DFT results

Task: estimate the HSE06 result for Au on a lattice site paired with interstitial Cr in diamond cubic silicon (Fd-3m, no. 227) (charge +1, spin 1, about C3v symmetry, nucleus: Si with 4 Si at 2.34 to 2.35 Å, 4.82 Å from the atom with the most spin, mean of 3 alike) (remark: may be spin-contaminated; the isotropic part lacks core polarization).
Answer: isotropic hyperfine constant a(²⁹Si) -6.71 MHz and ²⁹Si anisotropic HFCC A_aniso (A∥ = A_iso + 2A_aniso) 1.33 MHz

Task: estimate the r²SCAN on HSE06 geometries result for Ga incorporated on the Si sublattice paired with vanadium incorporated on the Si sublattice in 4H-silicon carbide (P6_3mc, no. 186) (4H polytype, charge -1, spin 1/2, on the hexagonal site of Si and the quasi-cubic site of Si, about Cs symmetry, nucleus: Si with 4 C at 1.85 to 1.90 Å, 3.11 Å from the atom with the most spin, mean of 2 alike) (remark: the isotropic part lacks core polarization).
Answer: isotropic hyperfine constant a(²⁹Si) -28.1 MHz and ²⁹Si anisotropic HFCC A_aniso (A∥ = A_iso + 2A_aniso) -1.81 MHz

Q: What does r²SCAN on HSE06 geometries give for S incorporated on the O sublattice paired with interstitial Na in α-quartz silica (P3_221, no. 154) (charge 0, spin 1/2, about C1 symmetry, nucleus: Si with 3 O at 1.69 to 1.73 Å and 1 S at 2.24 Å, with the most spin) (remark: the isotropic part lacks core polarization)?
A: The isotropic hyperfine constant a(²⁹Si) is -1324 MHz and the ²⁹Si anisotropic HFCC A_aniso (A∥ = A_iso + 2A_aniso) is -43.7 MHz.

Task: estimate the DD-PBE0 on HSE06 geometries result for Al incorporated on the Si sublattice paired with Al incorporated on the Si sublattice in sinoite (disilicon dinitride oxide) (charge -1, spin 1/2, about C1 symmetry, nucleus: Si with 1 O at 1.62 Å and 3 N at 1.71 to 1.73 Å, 1.73 Å from the atom with the most spin) (remark: the isotropic part lacks core polarization).
Answer: isotropic hyperfine constant a(²⁹Si) 32.4 MHz and ²⁹Si anisotropic HFCC A_aniso (A∥ = A_iso + 2A_aniso) -0.45 MHz

Q: What does PBEsol on HSE06 geometries give for Hf incorporated on the Si sublattice paired with a missing N atom in β-silicon nitride (P6_3/m, no. 176) (charge -2, spin 1/2, on the N site with 3 Si at a mean 1.74 Å, about Cs symmetry, nucleus: Si with 4 N at 1.68 to 1.75 Å, 3.03 Å from the atom with the most spin, mean of 2 alike) (remark: the isotropic part lacks core polarization)?
A: The isotropic hyperfine constant a(²⁹Si) is -11.2 MHz and the ²⁹Si anisotropic HFCC A_aniso (A∥ = A_iso + 2A_aniso) is -0.65 MHz.

Task: estimate the PBEsol on HSE06 geometries result for Si on Al's site next to a vacancy of Al in wurtzite AlN (P63mc) (charge -1, spin 1/2, about C1 symmetry, nucleus: Si with 4 N at 1.68 to 1.81 Å, part of the defect, 5.02 Å from the atom with the most spin) (remark: the isotropic part lacks core polarization).
Answer: isotropic hyperfine constant a(²⁹Si) -0.49 MHz and ²⁹Si anisotropic HFCC A_aniso (A∥ = A_iso + 2A_aniso) -0.16 MHz

Task: estimate the HSE06 result for Si incorporated on the B sublattice paired with a missing B atom in c-boron nitride (charge +1, spin 3/2, about Cs symmetry, nucleus: Si with 4 N at 1.65 to 1.71 Å, part of the defect, 4.03 Å from the atom with the most spin) (remark: the isotropic part lacks core polarization).
Answer: isotropic hyperfine constant a(²⁹Si) 3.79 MHz and ²⁹Si anisotropic HFCC A_aniso (A∥ = A_iso + 2A_aniso) -0.34 MHz

Task: estimate the HSE06 result for a Si-on-Hf antisite paired with a Si-on-Hf antisite in zircon-type hafnium silicate (charge +3, spin 3/2, about C1 symmetry, nucleus: Si with 4 O at 1.60 to 1.67 Å, part of the defect, 4.03 Å from the atom with the most spin) (remark: the isotropic part lacks core polarization).
Answer: isotropic hyperfine constant a(²⁹Si) 0.10 MHz and ²⁹Si anisotropic HFCC A_aniso (A∥ = A_iso + 2A_aniso) -0.17 MHz

Task: estimate the DD-PBE0 on HSE06 geometries result for Si incorporated on the Hf sublattice paired with Sr incorporated on the Hf sublattice in monoclinic hafnium oxide (charge -1, spin 1/2, about C1 symmetry, nucleus: Si with 5 O at 1.67 to 1.84 Å, part of the defect, 3.0 Å from the atom with the most spin) (remark: this charge is never the stable one; the isotropic part lacks core polarization).
Answer: isotropic hyperfine constant a(²⁹Si) 18.9 MHz and ²⁹Si anisotropic HFCC A_aniso (A∥ = A_iso + 2A_aniso) -0.50 MHz